DFT results

Compound & Case & Functional & Remark & Infrared band strength per cell for out-of-plane polarisation [km/mol] \\
\hline
alpha-cristobalite SiO$_{2}$ (101) surface carrying 4.9 × 10¹⁴ single silanols/cm² & band of the antisymmetric C-H stretch of CH3 bonded to C (8 modes per cell) at the reacting site after the step O-SiMe3* + [AlMe2(OiPr)]2 → O-Al2Me3(OiPr)2* + SiMe4 (earlier: SiMe3(NMe2) binds at O-H and loses NMe2 as HNMe2), 1.6 nm² supercell & rev-vdW-DF2 & not checked against measurements; the product may have lower forms & 19 \\